[GGA-PBEsol] Mn6MgInC2 [Fm-3m] (remark: doubtful): K_0 = 175 GPa
[PBEsol+D3(BJ)-ATM] TeZn [F4̄3m]: K_0 = 55 GPa [experimental value: bulk modulus = 51 GPa (cubic ZnS type, mean cation polyhedral modulus, equals crystal's by symmetry)]
[PET-OMat-S (machine-learned potential)] ordered In₀.₂₅Ga₀.₂₅Al₀.₅Sb [Pm]: K_0 = 44 GPa
[GGA-PBEsol] Ba₄Cl₅F₃ [Pm]: K_0 = 38 GPa
[GGA-PBE] Al₃IrRh₂ [P3̄m1]: K_0 = 208 GPa
[MACE-MPA-0 (machine-learned potential)] Al₈CoCu₄NiPt₂ [Fmm2]: K_0 = 149 GPa
[MACE-MPA-0 (machine-learned potential)] ordered K₀.₅Na₁.₅BaSnO₄ [P1]: K_0 = 50 GPa
[CHGNet 0.3.0 (machine-learned potential)] NaLiMg2V2O8 [Amm2]: K_0 = 72 GPa